monoclinic HfO<sub>2</sub> (space group P2<sub>1</sub>/c), (C<sub>O</sub>–La<sub>Hf</sub>) defect complex, charge -2, spin 1/2, on the O site with 4 Hf at a mean 2.20 Å, about C1 symmetry, nucleus: Hf with 6 O at 2.09 to 2.26 Å and 1 C at 2.20 Å, 2.2 Å from the atom with the most spin
functional: hybrid DFT (HSE06)
remark: the isotropic part lacks core polarization
¹⁷⁷Hf HFC principal value A<sub>ii</sub> (lowest in magnitude): -20.4 MHz
intermediate-magnitude principal value of the ¹⁷⁷Hf hyperfine tensor: -22.3 MHz
¹⁷⁷Hf HFC principal value A<sub>ii</sub> (greatest in magnitude): -23.5 MHz